Calculated properties

Crystal  Space group  Case  Method  Remark  Specific surface energy [J m⁻²]
rhombohedral ordered InTe₀.₅Se₀.₅  R3̄m, No. 166  (112̄0) face, film thickness 8.5 Å  DFT (LDA)  doubtful: it includes the strain energy of another functional's geometry  0.46
orthorhombic ordered In₀.₅Ga₀.₅As  Amm2, No. 38  (010) face, film thickness 8.2 Å  DFT-PBEsol  -  0.43
tetragonal Mn₃Si₄  I4/mmm, No. 139  (101) face, film thickness 8.5 Å  DFT-r2SCAN  -  1.82
monoclinic ordered Ga₀.₄Al₀.₆N  C2/m, No. 12  (010) face, film thickness 8.2 Å  DFT-HSE06  -  1.27
monoclinic VMo₄  C2/m, No. 12  (010) face, film thickness 8.7 Å  rev-vdW-DF2  doubtful: it includes the strain energy of another functional's geometry  3.19
hexagonal KTl  P6₃/mmc, No. 194  (112̄0) face, film thickness 10.7 Å  DFT-r2SCAN  -  0.28
K2Se5  C2/m  (110) surface, 12.3 Å film  LAK  doubtful: it includes the strain energy of another functional's geometry  0.17
monoclinic K₃LaF₆  C2/m, No. 12  (010) face, film thickness 6.7 Å  DFT-r2SCAN  -  0.25